According to r2SCAN+U, nickel(II) metavanadate [No. 15] has a distance to the convex hull of 1 meV atom⁻¹ and a mass per unit volume of 3.61 g/cm³.
At the r2SCAN+rVV10 level, Cl4H2RbTl [No. 97] shows a distance to the convex hull of 1 meV atom⁻¹, a cohesive energy per atom of 2.85 eV per atom, a mass per unit volume of 3.68 g/cm³ and a formation enthalpy with spin-orbit coupling of -1.193 eV per atom.